Computed values

DFT (r2SCAN) gives CeFeSi (P4/nmm, tetragonal) a ρλ figure of merit along the worst transport axis of 76.4 ×10⁻¹⁶ Ω m².

DFT (r2SCAN) gives MoPdPt6 (P4/mmm, tetragonal) an electronic density of states at the Fermi level N(E_F) of 0.87 per eV per atom.

DFT (r2SCAN) predicts that NiCuAl (P63/mmc, hexagonal) has an electronic density of states at the Fermi level N(E_F) of 0.40 per eV per atom.

DFT (r2SCAN) gives VGa2Al8 (C2/m, monoclinic) a mean V Bader volume of 13.8 Å3, a mean Ga Bader volume of 19.8 Å3 and a mean Al Bader volume of 14.9 Å3.

hybrid DFT (HSE06) gives C16H11F3N2O3 (P-1, triclinic) a calculated bandgap of 3.4 eV.

r²SCAN+rVV10 gives YSeI (Pmmn, orthorhombic) a mean Y Bader volume of 15.4 Å3, a mean Se Bader volume of 37.8 Å3 and a mean I Bader volume of 51.6 Å3.

DFT (r2SCAN) gives Li8P2S (Immm, orthorhombic) a m_h* along a of 0.30 m₀, a hole effective mass along the b axis of 1.1 m₀ and a hole effective mass along [001] of 14 m₀.

DFT (r2SCAN) predicts that Mn2Ni5Si (Pbam, orthorhombic) has a formation enthalpy of -0.3 eV/atom.

r²SCAN+rVV10 gives SnH2F2 (P21) an electron band mass of 0.69 m₀.

DFT (r2SCAN) predicts that Zr5Sn3Se (P63/mcm, hexagonal) has an electronic density of states at the Fermi level N(E_F) of 0.36 per eV per atom.

r²SCAN+rVV10 shifted to the HSE06 gap gives Tl3Bi2CrSe6 (C2/m) a long-wavelength refractive index of 3.81, an electronic dielectric constant of 14.5, an optical constant n at 589 nm of 4.65, an optical anisotropy Δn in the long-wavelength limit of 0.132, a Δn(589 nm) of 0.104 and a direct absorption edge (α = 1 μm⁻¹) of 1.24 eV.

DFT (r2SCAN) predicts that AgAu8Ga2 (C2/m) has an Ag 4d electron count per atom (filled states) of 9.9, a DOS-weighted average of E − E_F over occupied Ag 4d states of -4.51 eV, an Au 5d electron count per atom (filled states) of 9.7, a DOS-weighted average of E − E_F over occupied Au 5d states of -4.71 eV, a Ga 4s electron count per atom (filled states) of 1.4 and a DOS-weighted average of E − E_F over occupied Ga 4s states of -6.86 eV.

DFT (r2SCAN) predicts that MgAg6Ga5 (C2/m, monoclinic) has a mean Mg Bader volume of 6.2 Å3, a mean Ag Bader volume of 18.8 Å3 and a mean Ga Bader volume of 17.2 Å3.

r²SCAN+rVV10 predicts that Au2SiTe3 (Cc, monoclinic) has an average volume per atom of 28 Å³/atom.

DFT (r2SCAN) gives Ru2Zn2P (P4/mbm, tetragonal) an EFG V_zz (Ru) of -3.75 ×10²¹ V/m², an asymmetry parameter of the electric field gradient at Ru of 0.30, a Ru NQCC (absolute value) of 41.7 MHz, a highest NQR transition frequency for Ru of 12.3 MHz, an EFG V_zz (Zn) of 6.88 ×10²¹ V/m² and an asymmetry parameter of the electric field gradient at Zn of 0.65.

r²SCAN+rVV10 gives Ca2AuTe (Cmcm, orthorhombic) a Ca 3d projected DOS at the Fermi level (states/eV per Ca atom) of 0.36, an Au 5d projected DOS at the Fermi level (states/eV per Au atom) of 0.033, a Te 5s projected DOS at the Fermi level (states/eV per Te atom) of 0.004 and a Te 5p projected DOS at the Fermi level (states/eV per Te atom) of 0.054.

DFT (r2SCAN) predicts that LaAcNb2O8 (I-4) has an EFG V_zz (La) of -5.70 ×10²¹ V/m², an asymmetry parameter of the electric field gradient at La of 0.00, a La NQCC (absolute value) of 28.4 MHz, a highest NQR transition frequency for La of 6.09 MHz, an EFG V_zz (Ac) of -14.2 ×10²¹ V/m² and an asymmetry parameter of the electric field gradient at Ac of 0.00.

DFT (r2SCAN) predicts that Y2Pt5Ga4 (Fmmm) has a color coordinate L* of 76, a CIELAB red-green coordinate a* of 1, a CIELAB yellow-blue coordinate b* of 6 and a chroma in the CIE L*a*b* colour space of 6.

r²SCAN+rVV10 gives K3PaU3S8 (R-3m) a formation enthalpy of -1.8 eV/atom.

DFT (r2SCAN) predicts that La2IrSn2 (C2/m, monoclinic) has an electronic density of states at the Fermi level N(E_F) of 0.45 per eV per atom.

r²SCAN+U predicts that Pb2Cu(AsO4)2 (C2/m, monoclinic) has an EFG V_zz (Pb) of -11.6 ×10²¹ V/m², an asymmetry parameter of the electric field gradient at Pb of 0.87, an EFG V_zz (Cu) of -7.94 ×10²¹ V/m², an asymmetry parameter of the electric field gradient at Cu of 0.09, a Cu NQCC (absolute value) of 42.2 MHz and a highest NQR transition frequency for Cu of 21.1 MHz.

DFT (r2SCAN) gives V2O3(SeO3)2 (P21/c) an E_above_hull of 0.0 meV atom⁻¹, a cohesive energy of 4.75 eV/atom and a mass density of 3.85 g/cm³.

DFT (r2SCAN) gives LaFeGe3 (I4mm, tetragonal) an ε_2^inter(3 eV) of 15 and an ε_2^inter(5 eV) of 11.

r²SCAN+rVV10 gives ordered RaTe0.2S0.8 (C2/m, monoclinic) an average Bader charge of Ra of 1.48 e, an average Bader charge of Te of -1.41 e and an average Bader charge of S of -1.50 e.